compound  space group  case  method  result
GaAlPd5Ca  No. 107  -  r2SCAN  formation energy from the elements -0.7 eV per atom
ordered Hf0.5Zr0.25Ti0.25Se2  No. 3  +1.6% (100) biaxial strain  r²SCAN+D3(BJ)  calculated band-gap energy 0.4 eV